First-principles data

HSE predicts that CdHfF6 (Fm-3m, cubic) has a theoretical least direct gap of 8.35 eV and a density of 4.43 g/cm³.
r²SCAN gives half-Heusler TiRuSb a density of 7.82 g/cm³, an energy above competing phases of 92 meV/atom, a cohesive energy of 5.04 eV/atom and a states at Fermi level of 0.99 per eV per atom.